DFT results

Q: What does r2SCAN give for a Ga atom (bonded to 5 O; 3.81 Å from the defect) at an O vacancy holding one H (charge +1; as H on metal; the missing O was bonded to 2 In and 2 Zn; nearest metals In at 2.0 Å, Zn at 2.2 Å, In at 2.2 Å, Zn at 2.3 Å and Ga at 3.4 Å) in amorphous InGaZnO4 of low density (5.24 g/cm³) (remark: such values missed their lab check; a learned potential made the glass)?
A: The ⁷¹Ga NMR quadrupolar coupling parameter C_Q is -15.7 MHz and the asymmetry parameter of the nuclear quadrupole interaction is 0.69.

Task: estimate the LAK on r2SCAN geometries result for a Ga atom (bonded to 4 O; 2.55 Å from the defect) at interstitial H (charge +1; as a hydroxyl; nearest metals Ga at 2.6 Å, In at 2.6 Å, Ga at 2.7 Å, In at 2.8 Å and In at 3.0 Å) in amorphous In-Ga-Zn oxide (In:Ga:Zn = 2:3:1) (remark: such values missed their lab check; a learned potential made the glass).
Answer: ⁷¹Ga NMR quadrupolar coupling parameter C_Q -25.0 MHz

Task: estimate the HSE06 on r2SCAN geometries result for a Ga atom (bonded to 4 O; 3.28 Å from the defect) at interstitial H (charge -1; as a hydroxyl; nearest metals Ga at 2.4 Å, In at 2.6 Å, Zn at 2.9 Å, Ga at 3.1 Å and Ga at 3.3 Å) in amorphous indium gallium zinc oxide with an atomic ratio of In:Ga:Zn = 1:1:2 (remark: such values missed their lab check; a learned potential made the glass; metals trap two of the electrons, and in HSE06 such forms are almost never as stable as charge +1; includes a lasting rearrangement of the glass).
Answer: ⁷¹Ga NMR quadrupolar coupling parameter C_Q -13.4 MHz

Q: What does LAK on r2SCAN geometries give for a Ga atom (bonded to 4 O; 3.09 Å from the defect) at an O vacancy holding two H (charge +2; as one H on metal and a hydroxyl; the missing O was bonded to 2 Ga and 2 Zn; nearest metals Ga at 1.8 Å, Zn at 2.6 Å, Zn at 2.9 Å, Ga at 3.0 Å and Zn at 3.1 Å) in amorphous Ga-Zn oxide (Ga:Zn = 1:1) (remark: such values missed their lab check; a learned potential made the glass)?
A: The ⁷¹Ga NMR quadrupolar coupling parameter C_Q is -13.6 MHz.

Q: What does HSE06 on r2SCAN geometries give for a Ga atom (bonded to 4 O at 1.83 to 1.85 Å) in Ga2O3 in the amorphous phase (melt-quench model no. 2, without defects) (remark: such values missed their lab check; a learned potential made the glass)?
A: The ⁷¹Ga NMR quadrupolar coupling parameter C_Q is 13.3 MHz.

Q: What does LAK on r2SCAN geometries give for a Ga atom (bonded to 4 O; 3.21 Å from the defect) at interstitial H (charge -1; as H on metal; nearest metals Zn at 1.7 Å, In at 1.8 Å, Zn at 2.6 Å, Zn at 3.1 Å and Ga at 3.2 Å) in amorphous indium gallium zinc oxide with an atomic ratio of In:Ga:Zn = 5:1:3 (remark: such values missed their lab check; a learned potential made the glass; usually not the lowest form at this charge)?
A: The ⁷¹Ga NMR quadrupolar coupling parameter C_Q is 12.1 MHz.

Q: What does LAK on r2SCAN geometries give for a Ga atom (bonded to 5 O; 3.14 Å from the defect) at an O vacancy holding two H (charge 0; as two H on metals; the missing O was bonded to 3 Ga; nearest metals Ga at 1.8 Å, Ga at 2.0 Å, Ga at 2.4 Å, Ga at 2.8 Å and Zn at 3.2 Å) in amorphous indium gallium zinc oxide with an atomic ratio of In:Ga:Zn = 1:4:1 (remark: such values missed their lab check; a learned potential made the glass)?
A: The ⁷¹Ga NMR quadrupolar coupling parameter C_Q is 5.3 MHz.

Task: estimate the HSE06 on r2SCAN geometries result for a Ga atom (neighbours O at 1.82, 1.87, 1.90 and 1.92 Å; nearest metal Ga at 2.80 Å; 2.12 Å from the defect) at an O vacancy (charge +2; the missing O was bonded to 3 Ga; nearest metals Ga at 1.7 Å, Ga at 2.1 Å, Ga at 2.2 Å, Ga at 2.4 Å and Ga at 3.2 Å) in indium gallium oxide (amorphous, 1 In per 5 Ga) (remark: such values missed their lab check; a learned potential made the glass).
Answer: ⁷¹Ga NMR quadrupolar coupling parameter C_Q 23.0 MHz and asymmetry parameter of the nuclear quadrupole interaction 0.85

Task: estimate the r2SCAN result for a Ga atom (bonded to 4 O at 1.80 to 1.89 Å) (the lower in coupling of 2 such) in amorphous indium gallium zinc oxide with an atomic ratio of In:Ga:Zn = 2:2:1 (melt-quench model no. 4, without defects) (remark: such values missed their lab check; a learned potential made the glass).
Answer: ⁷¹Ga NMR quadrupolar coupling parameter C_Q -17.1 MHz and asymmetry parameter of the nuclear quadrupole interaction 0.57

Q: What does r2SCAN give for a Ga atom (bonded to 4 O; 3.91 Å from the defect) at interstitial H (charge -1; as a hydroxyl; nearest metals In at 2.4 Å, In at 2.4 Å, In at 2.5 Å, In at 2.9 Å and Ga at 3.0 Å) in amorphous In-Ga-Zn oxide (In:Ga:Zn = 4:1:1) (remark: such values missed their lab check; a learned potential made the glass; metals trap two of the electrons, and in HSE06 such forms are almost never as stable as charge +1; includes a lasting rearrangement of the glass)?
A: The ⁷¹Ga NMR quadrupolar coupling parameter C_Q is 17.5 MHz and the asymmetry parameter of the nuclear quadrupole interaction is 0.84.

Task: estimate the HSE06 on r2SCAN geometries result for a Ga atom (bonded to 4 O; to 5 O without the defect; 2.27 Å from the defect) at an O vacancy (charge +2; the missing O was bonded to 3 Ga and 1 Zn; nearest metals Ga at 2.1 Å, Ga at 2.3 Å, Ga at 2.8 Å, Zn at 2.9 Å and Ga at 3.1 Å) in amorphous Ga-Zn oxide (Ga:Zn = 5:1) (remark: such values missed their lab check; a learned potential made the glass; includes a lasting rearrangement of the glass).
Answer: ⁷¹Ga NMR quadrupolar coupling parameter C_Q 15.2 MHz

Q: What does LAK on r2SCAN geometries give for a Ga atom (bonded to 4 O; 3.03 Å from the defect) at an O vacancy (charge +2; the missing O was bonded to 3 In and 1 Ga; nearest metals In at 2.4 Å, In at 2.4 Å, In at 2.7 Å, Ga at 3.0 Å and Ga at 3.5 Å) in indium gallium oxide (amorphous, 3 In per 1 Ga) (remark: such values missed their lab check; a learned potential made the glass; includes a lasting rearrangement of the glass)?
A: The ⁷¹Ga NMR quadrupolar coupling parameter C_Q is 17.1 MHz.